Simulation summary

At the r2SCAN level, a (100)-oriented surface of rock-salt LaN shows an ionization potential (IP) of 2.97 eV.

According to r2SCAN, Zr4InN3 (space group #194) has a crystallographic density Dx of 7.36 g cm⁻³, an energy relative to competing phases of -3 meV per atom, an E_coh of 6.53 eV/atom and an electronic density of states at the Fermi level N(EF) of 0.25 per eV per atom.

According to r2SCAN, SmKS2 (space group #166) has an enthalpy of formation of -2.17 eV/atom.

At the r2SCAN+rVV10 level, a (0001)-oriented surface of In2Au3 (space group #164) shows a surface energy σ of 0.88 J/m².

According to Boltzmann transport at a constant relaxation time (r2SCAN's bands fitted to HSE06's, with spin-orbit coupling), SnGa4Sb2Se (space group #121) (temperature: 600, bands: hse06, doping: 19) has a Seebeck coefficient at 600 K and an electron concentration of 10¹⁹ cm⁻³ in the constant relaxation time approximation of -215 μV/K, a conductivity mass of electrons (n = 10¹⁹ cm⁻³, T = 600 K) of 0.14 m_e, an electron Fermi-surface complexity factor (carrier density 10¹⁹ cm⁻³, T = 600 K) of 2.5, a doping-optimized n-type power factor at 600 K for a 10 fs scattering time of 13.1 μW/(cm K²), a best-axis power factor S²σ at optimal electron doping at 600 K for a relaxation time of 10 fs of 13.6 μW/(cm K²) and a ratio of the maximum n-type power factor along the best axis to the worst-axis power factor at the same carrier concentration and 600 K of 1.1.

According to r2SCAN, a (101)-oriented surface of SnNiEr (space group #62) (treated as non-magnetic) has a surface energy σ of 1.19 J/m².

According to r2SCAN+rVV10, CdSr3Li (space group #63) has a shear modulus G of 10 GPa and a Young modulus of 26 GPa.

According to r2SCAN, InSc3S6 (space group #141) (temperature: 300, grain: 50) has a κL along c at room temperature (r2SCAN-BTE) of 5.67 W m-1 K-1 and a r2SCAN lattice thermal conductivity for 50 nm grains normalized to the bulk value at room temperature of 37.9 %.

At the r2SCAN level, the (010) surface of BeSiAsP (space group Cc) shows a surface energy σ of 1.09 J/m².

At the r2SCAN+rVV10 level, HgCuAgSiS4 (space group #82) shows an atomic volume of 20.4 Å^3/atom.

According to Boltzmann equation in the hybrid HSE06, alpha-Zn2V2O7 (space group C2/c) (temperature: 300) has an orientationally averaged κph at room temperature from the BTE with HSE06 force constants of 2.84 W m-1 K-1, a min. principal κL (300 K, BTE, HSE06) of 2.41 W m-1 K-1, a lattice thermal conductivity anisotropy ratio κ_max/κ_min at room temperature (BTE, HSE06) of 1.37, a mean relative phonon linewidth at room temperature (BTE, HSE06) of 3.77 % and a relative coherence contribution to the lattice thermal conductivity at room temperature (BTE, HSE06) of 19.11 %.

At the r2SCAN, with a core hole level, GaCo4Ti3 (space group #166) shows a mean Co 2p3/2 BE (with core hole) of 778.61 eV and a site-to-site spread in Co 2p3/2 binding energy (max − min) of 0.19 eV.

At the a photodiode's simulation (drift-diffusion, with HSE06's gap and AMSET on r2SCAN's bands) level, Sr3SbBr3 (space group #221) shows a photodiode 3 dB bandwidth of 1.48 GHz, a bandwidth × quantum efficiency of 1.48 GHz, a saturation current density J_sat of 84.7 A/cm² and a quantum efficiency η at λ = 355 nm of 100 %.

According to r2SCAN+rVV10, In4S3 (space group #58) has an atomic volume of 25.3 Å^3/atom.

According to r2SCAN+U, with HSE06's ε∞, Ba9Ca3La4Fe8O30 (space group P1) has a maximum phonon frequency ω_max at Γ (with NAC) of 724 cm^-1.

According to r2SCAN+rVV10, a (100)-oriented surface of sulvanite-type VCu3Se4 (remark: may be polar) has a surface energy σ of 0.76 J/m².